Q: What does DFT (r2SCAN) give for amorphous indium gallium oxide (In:Ga = 3:1 in atomic ratio) with interstitial hydrogen (charge +1, as a hydroxyl whose O is bonded to Ga at 1.91 Å, In at 2.22 Å, In at 2.27 Å, with the next O 1.68 Å from H) (remark: a learned potential made the glass; this method's wavenumbers just missed their lab check)?
A: The harmonic O-H stretch wavenumber is 3160 cm-1, the O-H bond length is 0.994 Å and the Bader charge of H is 0.62 e.

Task: estimate the DFT (r2SCAN) result for interstitial H in amorphous In-Ga-Zn-O with an In:Ga:Zn atomic ratio of 10:1:1 (charge +1, as a hydroxyl whose O is bonded to In at 2.14 Å, In at 2.25 Å, In at 2.30 Å, with the next O 1.79 Å from H) (remark: a learned potential made the glass; this method's wavenumbers just missed their lab check).
Answer: harmonic O-H stretch wavenumber 3298 cm-1, O-H bond length 0.989 Å and Bader charge of H 0.62 e

Q: What does DFT (r2SCAN) give for interstitial H in amorphous InGaZnO4 (charge -1, as a hydroxyl whose O is bonded to Zn at 1.97 Å, Zn at 2.05 Å, with the next O 2.32 Å from H) (remark: a learned potential made the glass; this method's wavenumbers just missed their lab check)?
A: The harmonic O-H stretch wavenumber is 3731 cm-1, the O-H bond length is 0.965 Å and the Bader charge of H is 0.55 e.

Task: estimate the DFT (r2SCAN) result for interstitial H in amorphous In-Zn oxide (In:Zn = 1:1) (charge -1, as a hydroxyl whose O is bonded to In at 2.16 Å, In at 2.18 Å, with the next O 1.74 Å from H) (remark: a learned potential made the glass; this method's wavenumbers just missed their lab check).
Answer: harmonic O-H stretch wavenumber 3312 cm-1, O-H bond length 0.986 Å and Bader charge of H 0.59 e

Q: What does DFT (r2SCAN) give for interstitial H in amorphous In-Ga-Zn oxide (In:Ga:Zn = 2:1:3) (charge +1, as a hydroxyl whose O is bonded to Ga at 1.98 Å, Zn at 2.25 Å, In at 2.29 Å, with the next O 2.3 Å from H) (remark: a learned potential made the glass; this method's wavenumbers just missed their lab check)?
A: The harmonic O-H stretch wavenumber is 3588 cm-1, the O-H bond length is 0.975 Å and the Bader charge of H is 0.59 e.

Task: estimate the DFT (r2SCAN) result for interstitial H in amorphous In-Ga-Zn-O with an In:Ga:Zn atomic ratio of 1:3:2 (charge +1, as a hydroxyl whose O is bonded to Zn at 2.02 Å, Ga at 2.14 Å, In at 2.28 Å, with the next O 2.07 Å from H) (remark: a learned potential made the glass; this method's wavenumbers just missed their lab check).
Answer: harmonic O-H stretch wavenumber 3594 cm-1, O-H bond length 0.972 Å and Bader charge of H 0.56 e

Task: estimate the DFT (r2SCAN) result for interstitial H in amorphous In-Ga-Zn-O with an In:Ga:Zn atomic ratio of 2:2:1 (charge -1, as a hydroxyl whose O is bonded to In at 2.08 Å, In at 2.13 Å, with the next O 1.67 Å from H) (remark: a learned potential made the glass; this method's wavenumbers just missed their lab check).
Answer: harmonic O-H stretch wavenumber 3142 cm-1, O-H bond length 0.991 Å and Bader charge of H 0.60 e

Task: estimate the DFT (r2SCAN) result for amorphous indium gallium oxide (In:Ga = 1:2 in atomic ratio) with interstitial hydrogen (charge -1, as a hydroxyl whose O is bonded to Ga at 1.99 Å, In at 2.18 Å, with the next O 1.59 Å from H) (remark: a learned potential made the glass; this method's wavenumbers just missed their lab check).
Answer: harmonic O-H stretch wavenumber 2808 cm-1, O-H bond length 1.012 Å and Bader charge of H 0.63 e

Q: What does DFT (r2SCAN) give for interstitial H in amorphous In-Ga-Zn-O with an In:Ga:Zn atomic ratio of 1:2:1 (charge +1, as a hydroxyl whose O is bonded to Zn at 2.06 Å, In at 2.20 Å, In at 2.32 Å, with the next O 1.79 Å from H) (remark: a learned potential made the glass; this method's wavenumbers just missed their lab check)?
A: The harmonic O-H stretch wavenumber is 3367 cm-1, the O-H bond length is 0.983 Å and the Bader charge of H is 0.59 e.

Q: What does DFT (r2SCAN) give for amorphous indium tungsten oxide (In:W = 14:1 in atomic ratio) with interstitial hydrogen (charge -1, as a hydroxyl whose O is bonded to In at 2.16 Å, In at 2.27 Å, In at 2.37 Å, with the next O 1.59 Å from H) (remark: a learned potential made the glass; this method's wavenumbers just missed their lab check)?
A: The harmonic O-H stretch wavenumber is 2742 cm-1, the O-H bond length is 1.014 Å and the Bader charge of H is 0.61 e.

Q: What does DFT (r2SCAN) give for interstitial H in amorphous In-Ga-Zn-O with an In:Ga:Zn atomic ratio of 3:1:1 (charge -1, as a hydroxyl whose O is bonded to In at 2.22 Å, In at 2.22 Å, In at 2.35 Å, with the next O 2.1 Å from H) (remark: a learned potential made the glass; this method's wavenumbers just missed their lab check)?
A: The harmonic O-H stretch wavenumber is 3618 cm-1, the O-H bond length is 0.973 Å and the Bader charge of H is 0.59 e.

Task: estimate the DFT (r2SCAN) result for interstitial H in amorphous In-Ga-Zn oxide (In:Ga:Zn = 1:1:2) (charge -1, as a hydroxyl whose O is bonded to Ga at 2.07 Å, In at 2.21 Å, In at 2.46 Å, with the next O 1.91 Å from H) (remark: a learned potential made the glass; this method's wavenumbers just missed their lab check).
Answer: harmonic O-H stretch wavenumber 3347 cm-1, O-H bond length 0.986 Å and Bader charge of H 0.61 e